Computed values

MgSnO2 (space group Amm2, #38) by PBE+D3(BJ) => ΔEf -1.76 eV per atom